Calculated properties

formula & system & method & remark & result \\
\hline
α-cristobalite SiO$_{2}$(101) with a single-silanol density of 4.9 nm⁻² & reaction O-AlMe2* + tBuOH → O-AlMe(OtBu)* + CH4 (co-reactant's ligand exchange; following O-H* + AlMe3 → O-AlMe2* + CH4; the grafted Al is bonded to one O and one OH of the surface), cell area 1.63 nm² & HSE06-D3(BJ)//r²SCAN+rVV10 with a CCSD(T) cluster correction & r2SCAN+rVV10 missed its lab check on barriers & energy barrier relative to the adsorbed reactants 1.03 eV; relative energy of the TS (separated reactants = 0) -0.07 eV; activation barrier for the reverse reaction, starting from the adsorbed products 1.38 eV \\
Ge(111), with one Br on each top Ge atom & etch step (*Ge)3GeBr + HF(g) → (*Ge)3GeF + HBr(g) (HF replacing Br), 1.25 nm² cell & rev-vdW-DF2//r²SCAN+rVV10 & r2SCAN+rVV10 missed its lab check on barriers; a higher saddle may lie on the way & activation barrier relative to the adsorbed state 1.34 eV; transition-state energy vs. reactants at infinite separation 1.17 eV; reverse activation barrier relative to the adsorbed products 0.95 eV \\
Si(100)-(2×1) surface with one NH$_{2}$ and one H per dimer (all NH$_{2}$ on the same side of the dimer row) & etch step (*Si)2(*SiH)Si(NH2) + HCl(g) → (*Si)2(*SiH)SiCl + NH3(g) (HCl replacing NH2), cell area 1.18 nm² & r²SCAN+rVV10 & this method missed its lab check on barriers; a higher saddle may lie on the way; a proton is already shared or passed in the adsorbed state; the saddle covers only a later part of the step & activation barrier relative to the adsorbed reactants 0.41 eV \\